First-principles data

crystal & symmetry & system & theory & remark & result \\
\hline
La8PtAu2 & - & (110) film, about 10 Å thick (on the ordered crystal's own axes), with Lu for the outermost La & HISS & - & density of states within about 0.2 eV of the Fermi level 0.905 states/eV per atom \\
Nb3Ge2(100) surface & P4/mbm, no. 127 & 10.2-Å-thick slab & HSE06 & - & density of states within about 0.2 eV of the Fermi level 0.425 states/eV per atom \\
Pt3In(100) surface & I4/mmm, no. 139 & 8.1-Å-thick slab & HSE06 & - & density of states within about 0.2 eV of the Fermi level 0.541 states/eV per atom \\
Fe2Sb3 & R-3c, no. 167 & - & HSE06 & - & density of states within about 0.2 eV of the Fermi level 0.279 states/eV per atom; spin polarisation near the Fermi level 22.86 %; largest spin moment on one atom 2.076 μB \\
Y2Al3Si2(100) surface & C2/m, no. 12 & 9.9-Å-thick slab & GGA-PBEsol & - & density of states within about 0.2 eV of the Fermi level 0.599 states/eV per atom \\
BaY3Ru & Pmma, no. 51 & - & GGA-PBEsol & - & density of states within about 0.2 eV of the Fermi level 0.871 states/eV per atom; shear modulus (Hill average) 22.03 GPa; Young's modulus (Hill average) 52.96 GPa; Poisson's ratio (Hill average) 0.202; longitudinal speed of sound in a polycrystal 3.330 km/s; transverse speed of sound in a polycrystal 2.034 km/s \\
Sc2Pd3Al(10-10) surface & P-3m1, no. 164 & 3.9-Å-thick slab & r2SCAN+D3(BJ) & - & density of states within about 0.2 eV of the Fermi level 0.691 states/eV per atom \\
NiNb2S4Se2 & C2/m, no. 12 & - & r²SCAN & - & density of states within about 0.2 eV of the Fermi level 0.180 states/eV per atom \\
LaYPd2In4(010) surface & Amm2, no. 38 & 4.6-Å-thick slab & GGA-PBEsol & doubtful & density of states within about 0.2 eV of the Fermi level 0.562 states/eV per atom \\
CrRh(110) surface & P4/mmm, no. 123 & 7.4-Å-thick slab & v2-sregTM & - & density of states within about 0.2 eV of the Fermi level 1.334 states/eV per atom; spin polarisation near the Fermi level 52.27 %; largest spin moment on one atom 3.437 μB \\
SrNiCu2Ga4 & R-3m, no. 166 & - & r²SCAN & - & density of states within about 0.2 eV of the Fermi level 0.339 states/eV per atom \\
FeCoNi3(001) surface & Cmcm, no. 63 & 5.2-Å-thick slab & HSE06 & doubtful: the cells may be in different spin or electronic states, so their differences needn't come from the stated change & density of states within about 0.2 eV of the Fermi level 0.175 states/eV per atom; spin polarisation near the Fermi level 50.10 %; largest spin moment on one atom 3.383 μB \\
Ta2WC3 & I4/mmm & - & r2SCAN+rVV10+SOC & - & density of states within about 0.2 eV of the Fermi level 0.366 states/eV per atom \\
Nb5V & C2/m & (010) surface, 13.6 Å film & r²SCAN & - & density of states within about 0.2 eV of the Fermi level 1.327 states/eV per atom \\
Ti3Ga2N(001) surface & P4_132, no. 213 & 5.1-Å-thick slab & GGA-PBEsol & - & density of states within about 0.2 eV of the Fermi level 0.895 states/eV per atom \\
InAuNiSn(010) surface & C2/m, no. 12 & 4.1-Å-thick slab & r²SCAN & - & density of states within about 0.2 eV of the Fermi level 0.491 states/eV per atom \\
Y3PdCu2 & P4/mmm & - & GGA-PBEsol & - & density of states within about 0.2 eV of the Fermi level 0.734 states/eV per atom; shear modulus (Hill average) 34.64 GPa; Young's modulus (Hill average) 91.34 GPa; elastic constant C11 121.1 GPa; elastic constant C12 71.02 GPa; elastic constant C13 60.77 GPa \\
LaIrSn3 & I4mm & (100) surface, 11.9 Å film & HSE06 & - & density of states within about 0.2 eV of the Fermi level 0.303 states/eV per atom \\
W3Cr(110) surface & Fm-3m, no. 225 & 4.4-Å-thick slab & SCAN+rVV10 & doubtful & density of states within about 0.2 eV of the Fermi level 0.999 states/eV per atom \\
titanium aluminide (TiAl) & I4_1/amd, no. 141 & (001)-oriented surface, 6.6-Å-thick slab & GGA-PBEsol & - & density of states within about 0.2 eV of the Fermi level 1.019 states/eV per atom \\
IrCo5Ni & I4mm, no. 107 & - & GGA-PBEsol & - & density of states within about 0.2 eV of the Fermi level 1.262 states/eV per atom; spin polarisation near the Fermi level -42.90 %; largest spin moment on one atom 1.728 μB \\
NiHfAs2(100) surface & P4/nmm, no. 129 & 7.6-Å-thick slab & LDA & - & density of states within about 0.2 eV of the Fermi level 0.734 states/eV per atom \\
AuCuSi & F-43m & - & r2SCAN+rVV10+SOC & - & density of states within about 0.2 eV of the Fermi level 0.341 states/eV per atom; mean Fermi velocity 11.37 10⁵ m/s \\
FePd3(100) surface & I4/mmm, no. 139 & 7.7-Å-thick slab & r²SCAN & - & density of states within about 0.2 eV of the Fermi level 0.622 states/eV per atom; spin polarisation near the Fermi level -48.27 %; largest spin moment on one atom 3.590 μB \\